Calculated properties

Crystal & Space group & experiment & Method & Theoretical band gap [eV] \\
\hline
Al₅Sc₃YLuLa₅SiO₂₃N & C2, #5 & - & hybrid DFT (HSE06) & 3.54 \\
SnIn₄S₈ & R3m, #160 & SnIn4S8 (cubic, Fd-3m): optical gap = 2.08 eV (powder, 298 K, diffuse reflectance Tauc plot) & hybrid DFT (HSE06) & 1.33 \\
1T-Sc₂CCl₂ & P-3m1, #164 & - & GW (G0W0@r2SCAN) & 2.01 \\
w-BAs & - & BAs (zincblende, F-43m): band gap = 1.82 eV & r2SCANh & 1.80 \\
GeSi₂ & Imma, #74 & - & DFT (r2SCAN) & 0.67 \\
Mg4Fe7In(SO4)8F8 & P-1 & - & r2SCAN+U & 0.73 \\
AcLuGdO₃N & Pnma, #62 & - & hybrid DFT (HSE06) & 2.52 \\
ordered Cd₀.₅Zn₀.₅GeO₃ & R-3, #148 & - & hybrid DFT (HSE06) & 3.82 \\
Nb₅Ga₂₃BePO₄₈ & P1, #1 & - & hybrid DFT (HSE06) & 1.04 \\
SnCo₂Ti₂Te & P-4m2, #115 & - & hybrid DFT (HSE06) & 1.32 \\
PaAlBr₆Cl₂ & Pm, #6 & - & DFT (r2SCAN) & 1.90 \\
Sc₂Sr₃O₅Te & P4/mmm, #123 & - & hybrid DFT (HSE06) & 3.24 \\
TaFeO₄ & P-42₁m, #113 & - & hybrid DFT (HSE06) & 3.63 \\
BeZnO₂ & I-42d, #122 & - & DFT (r2SCAN) & 3.35 \\
Sn₁₀RhGe₄SbO₃₂ & Fmm2, #42 & - & hybrid DFT (HSE06) & 1.95 \\
Bi₅MoNa₆Rb₁₁Cl & P31m, #157 & - & hybrid DFT (HSE06) & 0.68 \\